crystal; system; theory; remark; energy of the solute at its most stable segregation site minus that at an interstitial site in bulk TaN [eV]
interstitial Cu at the Σ7 (21-30) twin boundary in WC-type TaN; Γ = 1/0.90 atoms/nm²; DFT-r2SCAN; "not checked against measurements; it's nearly two separate defects in one place"; -6.21